First-principles data

compound; symmetry; case; theory; result
GaCuO3; R-3, no. 148; -; r2SCAN+rVV10; formation enthalpy -1.34 eV atom⁻¹
PbLuAuSe3; Cmcm; -; rev-vdW-DF2; atomic volume 26.7 A^3/atom
SnPt2Si; P21/m, no. 11; -; a learned potential, on a structure that the potential relaxed and DFT didn't; "V_MLIP (MLIP-relaxed geometry, not DFT-relaxed) 17.11 A^3/atom; E_f (MLIP energy and geometry, not DFT-relaxed) -0.573 eV atom⁻¹; energy relative to competing phases from a machine-learning potential, on a geometry optimized with the potential but not with DFT 52 meV per atom"
K2PtBr6; R-3; -; r2SCAN+rVV10; net magnetic moment μ 0.00 μB/atom
Ni3F10; P-1, no. 2; -; r2SCAN+U; "maximum on-site magnetic moment 1.22 μB; magnetisation μ_0M 0.16 T; modulus of the electron spin polarization P(E_F) 100 %; ferromagnetic stabilization energy relative to the lowest competing magnetic order 78 meV per magnetic atom"
Al2Bi3Te3Br9; Cm, no. 8; orbitals: Al Bi Br Te; r2SCAN+D4; theoretical isolated monolayer bandgap 0.63 eV
G-phase Ni16Sc6Si7; -; -; PBEsol, at 300 K with vibrations; atomic volume at 300 K with phonon contributions (PBEsol) 12.61 A^3/atom
MnLi2N2; I-4, no. 82; -; r2SCAN+rVV10; net magnetic moment μ 0.00 μB/atom
KCoO3; P63/mmc; -; r2SCAN; formation enthalpy -1.18 eV atom⁻¹
Cr4Cu3YO12; Im-3, no. 204; -; r2SCAN+U; net magnetic moment μ 0.00 μB/atom
GaNiGd; P-62m, no. 189; -; r2SCAN; theoretical bandgap 0.00 eV
Cu3Li5S4; P-42m, no. 111; -; r2SCANh; formation enthalpy -1.03 eV atom⁻¹